DFT results

compound, space group, case, functional, remark, result
orthorhombic YNiC2, #38, "relaxed using the r2SCAN functional, a the shortest axis and c the longest", r2SCAN + Boltzmann transport with a constant mean free path, this method missed its lab check; the lattice has imaginary phonons at 295 K in one or more functionals; a component's sign depends on the scattering that is assumed; so anisotropic that a polycrystal's value can lie far from the mean, "ordinary RH at 295 K (H ∥ a, low-field limit, negative if electron-like) 18.1 ×10⁻¹⁰ m³/C; low-field ordinary Hall constant at 295 K for a field applied along the b direction (positive if hole-like) -2.28 ×10⁻¹⁰ m³/C; ordinary part of the weak-field Hall coefficient at 295 K for H//c (RH < 0 if electron-like) -0.993 ×10⁻¹⁰ m³/C; ordinary Hall coefficient R0 in the weak-field limit at 295 K, averaged over directions (negative for electron-like carriers) 4.96 ×10⁻¹⁰ m³/C"
hexagonal Zr5Sn3B, #193, r²SCAN geometry, LAK + Boltzmann transport with a constant relaxation time, the same calculation in r2SCAN missed its lab check on Hall coefficients for a constant mean free path; the mean Hall coefficient's sign depends on the scattering that is assumed; so anisotropic that a polycrystal's value can lie far from the mean, "ordinary RH at 295 K (H ∥ a, low-field limit, negative if electron-like) 1.07 ×10⁻¹⁰ m³/C; ordinary part of the weak-field Hall coefficient at 295 K for H//c (RH < 0 if electron-like) 0.642 ×10⁻¹⁰ m³/C; ordinary Hall coefficient R0 in the weak-field limit at 295 K, averaged over directions (negative for electron-like carriers) 0.928 ×10⁻¹⁰ m³/C"